Simulation summary

| formula | system | theory | remark | result |
|---|---|---|---|---|
| a-Si$_{2}$N$_{2}$O with coverages of 1.7 nm⁻² for NH$_{2}$, 3.4 nm⁻² for OH and 3.4 nm⁻² for NH | etch step (*N)(*O)2Si(NH2) + HCl(g) → (*N)(*O)2SiCl + NH3(g) (HCl replacing NH2), at the Si that starts bonded to O at 1.63, O at 1.64, N at 1.71 and N at 1.72 Å, whose 1.71 Å bond breaks, 1.18 nm² cell | r²SCAN+rVV10 | one patch of a glass that a learned potential made; one site of one small amorphous model; the saddle covers only a later part of the step; the surface is metastable, as it has a lower form | Si-Cl distance at the transition state (a bond that the reaction forms) 2.26 Å; N-H distance at the transition state (a bond that the reaction forms) 1.02 Å; chlorine–hydrogen separation in the transition state for the bond that breaks 2.90 Å; silicon–nitrogen separation in the transition state for the bond that breaks 2.09 Å |
| N at the Σ5 (310)[001] symmetric tilt grain boundary in bcc W | interstitial, 6.3 solute atoms per nm² | r²SCAN + Landauer transport | this method missed its lab check on pure metals' clean boundaries; the solute changed the boundary's structure; may not be converged | Δγ$_{GB}$ (specific resistance change from the clean GB) 0.44 fΩ m²; specific resistance (resistance × area) 1.57 fΩ m²; mean electron reflectivity 57.8 %; Landauer conductance per unit area 0.3676 ×10¹⁵ S/m² |
| Y-doped polar orthorhombic HfO$_{2}$ (Pca2₁) with Y on 12.5% of cation sites, compensating vacancies on 3.12% of O sites, and the dopants filling adjacent cation planes normal to b in turn | stress-free, Hf28Y4O62 cell | PBEsol | not checked against measurements | VRH bulk modulus 203 GPa; shear modulus (Voigt–Reuss–Hill average) 93 GPa |
| the transition state of the gas-phase ligand exchange Ti(N(CH3)2)4 + Al(CH3)2Cl → Ti(N(CH3)2)3Cl + Al(N(CH3)2)(CH3)2 | singlet path | ωB97X-D3(BJ) | - | magnitude of the imaginary wavenumber 72 cm^-1; net charge of the first reactant fragment from Hirshfeld population analysis 0.14 e |
| c-boron nitride | Ni replacing B (Ni$_\text{B}$), net spin 3 μB at charge 0 and 2 μB at charge -1 | DD-r²SCAN | such values missed their lab check | photoluminescence linewidth at 0 K for recombination of a conduction-band electron with the defect in charge state 0 0.53 eV; emission FWHM at 0 K for hole capture in charge state -1 0.51 eV |
| thermal ALD of Mo5Si3 on Si-terminated Mo5Si3(110) from MoCl5, then SiH3CH3 | doses: 10 Pa for 2 s then 100 Pa for 10 s, with 5 s purges | a mean-field microkinetic model on optB88-vdW//rev-vdW-DF2 (worse than guessing on published processes) | this model missed its lab check; some by-products' volatility is assumed; saturation is unsure, as dense layers rebuild the surface; no growth of Mo5Si3, with solid C favoured; that may be false, as this functional puts deposition too far uphill | net areal density of Mo atoms added per cycle at 100 °C 0.00 atoms/nm²; net areal density of Si atoms added per cycle at 100 °C 0.00 atoms/nm²; net areal density of Mo atoms added per cycle at 200 °C 0.00 atoms/nm²; net areal density of Si atoms added per cycle at 200 °C 0.00 atoms/nm²; net areal density of Mo atoms added per cycle at 300 °C 0.00 atoms/nm²; net areal density of Si atoms added per cycle at 300 °C 0.00 atoms/nm² |
| the reaction MoO2Cl2* → MoOCl2* + O* on Si-terminated Mo3Si(110) precovered with 17.7 Mo per nm² | 1.35 nm² cell | optB88-vdW//rev-vdW-DF2 | the same calculation in rev-vdW-DF2 missed its lab check on clean surfaces' barriers; the barrier may be far too high, as the path may not begin at the reactant's lowest pose; the clean surface's value is doubtful | ΔE$_{TS}$ relative to the clean surface (gas-phase reference for both) -4.56 eV |
| tetragonal (P42/nmc) ZrO2 with Ga on 9.38% of the cation sites and V on 9.38% of the cation sites | stress-free, one quasi-random Zr26Ga3V3O64 cell | PBEsol | the same calculation in r2SCAN+rVV10 missed its lab check; the polar phase is strongly distorted; the tetragonal cell is distorted, and is tetragonal only on average | ΔE relative to the polar Pca2_1 phase -40.1 meV per formula unit |
| amorphous In-Zn mixed oxide with a molar In-to-Zn ratio of 2:1 | O atom (neighbours Zn at 1.92 Å (which has 4 O), In at 2.07 Å (6 O), In at 2.09 Å (5 O)), defect-free, quenched sample 4, 1 eV broadening, energy scale calibrated to ZnO's measured peak | LAK with a full core hole on r²SCAN geometries | such values missed their lab check; a learned potential made the glass | O K-edge XANES onset energy at σ = 0.25 Mb 531.21 eV; E$_{centroid}$ (O K-edge XAS, 528–548 eV) 538.40 eV; energy position of peak 1 of 3 in the O K-edge X-ray absorption near-edge structure 532.9 eV; energy of the 2nd of 3 peaks in the O K-edge XANES 537.6 eV; E$_{peak}$ (O K-edge absorption, peak 3 of 3) 543.4 eV |
| hydroxylated rutile SnO$_{2}$(110) with terminal OH at 4.7 nm⁻² and bridging OH at 4.7 nm⁻² | reaction O-InCl2* + H2O → O-InCl(OH)* + HCl (co-reactant's ligand exchange; following O-H* + InCl3 → O-InCl2* + HCl; the grafted In is bonded to one O and one OH of the surface), 1.29 nm² cell | ωB97M-V//r²SCAN+rVV10 | r2SCAN+rVV10 missed its lab check on barriers; other bonds change too; sensitive to the slab's thickness | energetic span δE, max(E$_{j}$ − E$_{i}$) with state j after state i, desorption included 1.59 eV |
| Co(PF$_{3}$)* → Co* + PF$_{3}$* on the Co/Si-terminated CoSi$_{2}$(110) surface | - | rev-vdW-DF2 | - | breaking Co-P bond distance at the TS 2.35 Å; magnitude of the TS imaginary frequency with the slab atoms held fixed 112 cm^-1; net Bader charge on the adsorbate in the activated complex -0.34 e; zero-point energy correction to the forward activation energy -0.03 eV |
| ZnO:S (wurtzite, 8.33% of anion sites substituted) | stress-free, Zn48O44S4 cell, uniform polarization reversal through the layered hexagonal structure | HSE06 on r²SCAN+rVV10 geometries | not checked against measurements | ferroelectric switching energy barrier 171.1 meV per formula unit |